Computed values

When Cu2Cs3Br5 [Pnma] is calculated with r2SCAN+rVV10, the net magnetic moment μ is 0.00 Bohr magnetons per atom.
We ran DFT (r2SCAN) on the (113) surface of Pt5SnSi [P4/mmm] and found that its surface energy σ is 1.68 J m-2.
We ran the study of a defect (r2SCAN+rVV10, against HSE06's band edges) on an interstitial hydrogen atom in AlBe2CuTe4 [I-42m] and found that its defect formation energy at mid-gap under the most favorable growth conditions is 1.46 eV.
When a (22-1) slab of MoYN3 [C2/c] is calculated with DFT (r2SCAN), the surface energy σ is 1.31 J m-2.